Computed values

We ran r²SCAN, for the best-conducting or the mean polarisation on magnesium niobium oxide (MgNbO$_3$) (R3c) (remark: above a zero of ε1 at 0.27 eV that is too damped to count) and found that its energy of the lowest-lying plasmon mode for the most conducting or the mean polarization is 1.98 eV.
When Sr$_2$SbI (R$\bar{3}$m) is calculated with r²SCAN+rVV10, the V/N is 39.3 Å3/atom.
We ran HSE06 hybrid DFT on PtCo$_6$TiHf$_6$CaSb$_7$As (R3m) (temperature: 300) and found that its four-phonon scattering fraction for heat-carrying phonons at 300 K (BTE, HSE06) is 2.7 % and its phonon mean-free-path at a normalised accumulated thermal conductivity of 0.5 at 300 K (Peierls–Boltzmann equation, HSE06) is 50.8 nm.
We ran r2SCAN meta-GGA on Ga$_2$ZnGeP$_4$ (I$\bar{4}$) (temperature: 300) and found that its lattice contribution to the thermal conductivity at 300 K, maximized over direction (Boltzmann equation, r2SCAN functional) is 62.08 W/mK, its κ$_L$ (avg., isotopically pure, 300 K, r2SCAN-BTE) is 66.03 W/mK, its 4-phonon to total scattering rate ratio for heat-carrying modes (phonon BTE, r2SCAN, 300 K) is 10.9 %, its κ-weighted median phonon MFP (r2SCAN, BTE, 300 K) is 595.3 nm, its BTE-calculated LTC along the a axis at 300 K using r2SCAN is 62.08 W/mK and its lattice thermal cond. κ$_{latt}$ ∥ b (T = 300 K, r2SCAN, Boltzmann eq.) is 62.08 W/mK.
When the (110) surface of Cu2B2Se3S (Pmn21) is calculated with r2SCAN meta-GGA, the surface formation energy is 0.26 J/m².
We ran r²SCAN+U on chromium iridium fluoride (CrIrF$_6$) (R$\bar{3}$) and found that its V/N is 11.8 Å3/atom.
We ran DFT (PBEsol) on intermetallic LaAg$_8$Al$_4$ (I4/mcm) and found that its E$_{form}$ is -0.21 eV/atom.
We ran r2SCAN meta-GGA on CsReO$_4$ (cesium perrhenate) (Pnma) and found that its density ρ is 5.15 g/cc, its E$_{hull}$ (compound itself excluded from the hull) is -202 meV per atom and its cohesive energy of the solid is 5.32 eV/atom. Experiment gives it a density of 4.99 g/cm³ (orthorhombic H0_4).
We ran a thermal average over PBEsol's bands (fitted to HSE06's) on indium gallium nitride (InGa$_3$N$_4$) (P6$_3$mc) and found that its electron conductivity effective mass (HSE06) is 0.179 m_0.
When platinum tin sulfide (PtSnS$_4$) (P$\bar{3}$m1) (temperature: 300, mass of: Pt, mass: 118.7) is calculated with Boltzmann equation in r²SCAN+rVV10, with Pt's mass set to 118.7, the wave-like tunneling fraction of the lattice thermal conductivity at 300 K from the Boltzmann transport equation in r2SCAN with the mass of one element altered is 0.00 %, the four-phonon scattering fraction for heat-carrying modes at 300 K from the Boltzmann transport equation with r2SCAN and an altered atomic mass for one element is 4.0 %, the mean free path Λ$_{50}$ at which the normalized cumulative κ$_{lat}$ reaches 0.5 (r²SCAN BTE, one element's mass modified, T = 300 K) is 112.8 nm, the BTE-calculated LTC along the a axis at 300 K using r2SCAN with one element assigned a different mass is 54.29 W/mK, the b-direction κ$_{ph}$ at 300 K from the Peierls–Boltzmann equation at the r²SCAN level, with one element assigned a different atomic mass is 54.29 W/mK and the κ$_L$ along c at 300 K (r2SCAN BTE, mass of one atomic species changed) is 1.49 W/mK.
When praseodymium osmium boride (PrOs$_4$B$_4$) (P4$_2$/n) is calculated with Meep, on r²SCAN, the dense-line contrast of the mask is 96.1 % and the mask-induced best-focus difference between two pitches is 5.9 nm.
We ran r²SCAN+U on VO(SO$_4$) (vanadium(IV) oxide sulfate) (C2) and found that its calculated smallest direct band-gap energy E$_g$,dir is 1.94 eV.
When the (1$\bar{1}$1) surface of NF$_3$ (nitrogen trifluoride) (P$\bar{1}$) is calculated with r²SCAN+rVV10, the surface formation energy is 0.09 J/m².
When TaNi$_2$BO$_6$ (Pnma) is calculated with r²SCAN+U, the bulk modulus K is 197 GPa.
When tungsten molybdenum sulfide (WMoS$_4$) (P$\bar{6}$m2) (temperature: 300) is calculated with Boltzmann equation in r²SCAN+rVV10, the average lattice thermal conductivity at 300 K (r2SCAN+rVV10) is 93.2 W/mK, the lattice thermal conductivity along the least conductive direction at 300 K (BTE, r2SCAN) is 1.60 W/mK, the κ$_L$ anisotropy (max/min) at 300 K from the r²SCAN phonon BTE is 87.03, the r2SCAN Boltzmann-equation mean phonon linewidth relative to frequency at 300 K is 0.18 % and the proportion of κ$_L$ due to wave-like phonon tunnelling at 300 K (Boltzmann equation, r2SCAN) is 0.05 %.
When intermetallic CrRu (Pmma) is calculated with r2SCAN meta-GGA, the shear modulus of elasticity is 69 GPa and the elastic modulus (E) is 185 GPa.